Within optB88-vdW//r²SCAN+rVV10, the reaction Ru(acac)3 → C15H20O6Ru* + H* (by C-H scission; Ru(acac)3 = tris(acetylacetonato)ruthenium) at a full inhibitor layer of butanethiol (bound by BuSH → C4H9S* + ½ H2; 5.7 per nm²), less one molecule per cell, on bare Ru(0001) (1.57 nm² cell) (remark: not checked against measurements) is found to have a transition-state energy (relative to the separated reactants) of 0.52 eV, an activation barrier (from the adsorbed state) of 1.86 eV and a shift of the transition-state energy by the inhibitor (inhibited less uninhibited surface, each at its best site) of 3.24 eV.

The reaction N-H* + Hf(NMe2)4 → N-Hf(NMe2)3* + HNMe2 (Hf(NMe2)4 = tetrakis(dimethylamido)hafnium) at a full inhibitor layer of octylphosphonic acid (bound by OctPO3H2 + NH2* → PC8H18O3* + NH3; 4.3 per nm²) on amorphous Si₃N₄ with 4.3 NH₂ and 4.3 NH per 100 Å² of surface (simulation cell cross-section 1.16 nm²) was studied in optB88-vdW//r²SCAN+rVV10 (remark: not checked against measurements; from a constrained structure, not a true saddle; its edge-sharing tetrahedra may be unusually reactive; one patch of a glass that a learned potential made; other bonds change too; the slab has a lower form), where its transition-state energy (relative to the separated reactants) equals 11.98 eV, its activation barrier (from the adsorbed state) equals 12.84 eV and its shift of the transition-state energy by the inhibitor (inhibited less uninhibited surface, each at its best site) equals 12.92 eV.

Within optB88-vdW//r²SCAN+rVV10, the reaction [C4H9S]* + Y(MeCp)3 → MeCp* + [C4H9S]Y(MeCp)2 (Y(MeCp)3 = tris(methylcyclopentadienyl)yttrium) at a full inhibitor layer of butanethiol (bound by BuSH + OH* → C4H9S* + H2O; 3.3 per nm²) on amorphous HfO₂ with 6.7 OH/nm² (simulation cell cross-section 1.19 nm²) (remark: not checked against measurements; from a constrained structure, not a true saddle; one patch of a glass that a learned potential made) is found to have a transition-state energy (relative to the separated reactants) of 0.16 eV.

The reaction [C6H6N]* + Hf(NMe2)4 → NMe2* + [C6H6N]Hf(NMe2)3* (Hf(NMe2)4 = tetrakis(dimethylamido)hafnium) at a full inhibitor layer of aniline (bound by aniline → C6H6N* + ½ H2; 3.9 per nm²), less one molecule per cell, on bare TaN(100), cubic phase, distorted (simulation cell cross-section 1.54 nm²) was studied in optB88-vdW//r²SCAN+rVV10 (remark: not checked against measurements; from a constrained structure, not a true saddle; its electronic state is in doubt; the ideal slab's distortion is peculiar to this cell; the true top may be higher), where its transition-state energy (relative to the separated reactants) equals 1.69 eV and its activation barrier (from the adsorbed state) equals 2.94 eV.